Simulation summary

We ran PBEsol on the band of the bend of GeH bonded to Ge and two Si (2 modes per cell) at the reacting site before the step GeH3* → GeH* + H2(g) (at two bonded surface atoms (Ge-GeH3 and Ge-H)) on H-terminated Si(110) (apart from the reaction site) (cell area 1.3 nm²) (remark: not checked against measurements; rough, from few k-points) and found that its I_IR per cell (in-plane, x + y) is 490 km/mol. We ran r2SCAN+rVV10 on Sc-doped m-Hf0.5Zr0.5O2 (P21/c), 6.25 cat% Sc, with 1.56% compensating O vacancies (film constrained in plane to the (001) net of the polar phase, biaxially strained by +3%, own lowest-energy orientation, alloy modeled by one Hf15Zr15Sc2O63 SQS) and found that its effective coordination number of Sc is 6.1, its average length of bonds to Sc is 2.135 Å, its effective coordination number of Hf is 6.6, its average length of bonds to Hf is 2.129 Å, its effective coordination number of Zr is 6.6 and its average length of bonds to Zr is 2.142 Å. When hexafluorobutadiene adsorbed on hydroxylated wurtzite ZnO(10-10), with 3.0 terminal OH, 3.0 bridging OH and 3.0 H2O per nm² (coverage 0.75 per nm², reacted: C4HOF6 (with OH from the surface, on Zn)) is calculated with RPBE-D3//r2SCAN+rVV10 (remark: not checked against measurements; other products may be lower), the adsorption energy with surface reaction, referenced to the gas-phase molecule (exothermic negative) is -0.74 eV. When the product complex of the gas-phase reaction Hf(CH3)2Cp2 + Si(O)(OSiH3)3 → Hf(CH2)(CH3)Cp2 + Si(OH)(OSiH3)3 (doublet; second reactant: a molecular model of a non-bridging oxygen, which is an Si-O radical; surface modeled: silica) is calculated with PW6B95-D3(BJ)//ωB97X-D3(BJ) (remark: not checked against measurements), the H_rel (298 K, separated reactants as zero) is -138.7 kJ/mol. When a Zn atom (bonded to 4 O at 1.87 to 2.18 Å) in amorphous InGaZnO4 with a low mass density of 4.75 g cm⁻³ (pristine structure from quench run 2) is calculated with r²SCAN (remark: such values missed their lab check; a learned potential made the glass), the ⁶⁷Zn quadrupole coupling C_Q (eQV_zz/h) is 31.5 MHz and the electric-field-gradient (EFG) asymmetry η is 0.86. When an O atom (bonded to 3 Ga at 1.84 to 1.94 Å) (the 2nd highest in coupling of 3 such) in amorphous Ga-Zn oxide (Ga:Zn = 5:1) (defect-free, quenched sample 1) is calculated with HSE06 on r2SCAN geometries (remark: such values missed their lab check; a learned potential made the glass), the ¹⁷O C_Q is 6.30 MHz. We ran PBE0-D3(BJ)//ωB97X-D3(BJ) on the gas-phase ion-pair formation e⁻ + 1-C6H12 → CH3CH2CH2CHCHCH2⁺ + H⁻ + e⁻ (parent molecule: 1-hexene) (remark: not checked against measurements) and found that its 0 K thermochemical threshold energy is 10.08 eV. We ran optB88-vdW//rev-vdW-DF2 on CH2C(ads) → CHC(ads) + H(ads) on the Ir(111) surface (remark: not checked against measurements) and found that its Δ_rE for separately adsorbed species is 0.72 eV. We ran PBE0-D3(BJ)//ωB97X-D3(BJ) on gaseous APTES (name: (3-aminopropyl)triethoxysilane) and found that its vertical ionization energy is 8.56 eV and its adiabatic ionisation potential (AIP) is 7.65 eV. When the reaction B-C + NH3 → B-NH2 + H-C of one molecule with one B-C bond in amorphous SiBCN with 8% H (modelled as Si28B24N54C8H10) (at the bond with the lowest transition state found) is calculated with rev-vdW-DF2 on r2SCAN+rVV10 geometries (remark: barely checked against measurements; the glass is a bond-switching model; this glass's gap and easiest reactions may be those of defects; probably about 0.2 eV too low, to judge by coupled cluster on molecules), the activation energy relative to the molecule's lowest-energy state next to the bond is 1.24 eV. We ran RPBE//r2SCAN+rVV10 on initially bare Mo(100), after adsorbing 2.5 Cl per nm² (0.79 nm² cell) (remark: r2SCAN+rVV10 missed its lab check on level shifts; r2SCAN+rVV10's magnetism here may be an artefact) and found that its Φ is 4.41 eV and its work function change upon surface modification is 0.51 eV. We ran r²SCAN on Sc-doped layered hexagonal AlN (8.33% of cation sites, layers held flat) (epitaxially strained to the (0001) plane of the wurtzite phase at -2% biaxial strain, single Al44Sc4N48 SQS) (remark: not checked against measurements) and found that its energy difference from the wurtzite film, E − E_film(wurtzite) is 551.3 meV per formula unit. When Ge-substituted InAs (F-43m, 3.7% Ge occupancy on the In site, 6.6×10²⁰ cm⁻³) (non-SOC calculation, ordered array of charge-neutral dopants, undoped r2SCAN+rVV10 cell parameters) is calculated with LAK on r2SCAN geometries (remark: not checked against measurements; its carriers are neither clearly free nor bound), the host-core-aligned shift of the valence band maximum (VBM) with doping is -0.035 eV, the VBM spectral weight is 98 % and the percentage contribution of germanium to the valence band maximum (VBM) is 0.3 %. When a slab model of the monoclinic Hf0.5Zr0.5O2 (-101) surface (P21/c, free-standing, 8 cation layers) (alternating planes of hafnium and zirconium, oxygen atoms added as peroxide, 1 on each face per 35 Å² cell) is calculated with HSE06 on r2SCAN+rVV10 geometries (remark: not checked against measurements; the k-mesh can miss a band edge), the bulk-based electron affinity of the surface with the higher vacuum level is 3.74 eV and the electron affinity from the bulk CBM at the surface with the lower vacuum level is 2.48 eV. When octylphosphonic acid adsorbed on methyl-functionalized amorphous SiO2 (model of SiOCH) with 2.8 Si-CH3/nm² and 1.4 OH/nm² (2.90 nm² supercell) is calculated with optB88-vdW//r2SCAN+rVV10 (remark: not checked against measurements; one patch of a glass that a learned potential made; the slab may have a lower form), the E_ads of the molecule (negative = bound) is -1.74 eV. We ran PBEsol on r2SCAN+rVV10 geometries on a freestanding (110)-oriented tetragonal ZrO2 (P42/nmc) thin film with a thickness of 6 cation layers (hkl for a 3.6 × 3.6 × 5.2 Å cell, ε_biax = +3%, bare, symmetry enforced) (remark: not checked against measurements; keeps its phase only while its symmetry is held) and found that its E_surf (mean of both faces, relative to the equally strained crystal) is 2.00 J m⁻², its excess energy over the strain-free bulk monoclinic polymorph (P21/c) is 744.5 meV per cation and its magnitude of the vacuum potential step across the slab is 0.01 eV.